| crystal | system | functional | remark | Ru 3d5/2 BE (vs. EF, one-point calibration to experiment) [eV] | Ru 3d5/2 chemical shift referenced to the substrate's own Ru 3d5/2 line [eV] |
|---|---|---|---|---|---|
| pristine ruthenium (0001) substrate | surface Ru atom (bonded to 9 Ru, and to 2 O of the adsorbate; 0.1 Å above the adsorbate-free surface's top heavy atom) beside the adsorbed product of the step RuO4 → RuO3* + O*, 0.99 nm⁻² coverage | RPBE ΔSCF on r2SCAN+rVV10 geometries | its lab check passed, but had no case like this; the product may have lower forms | 280.00 | 0.00 |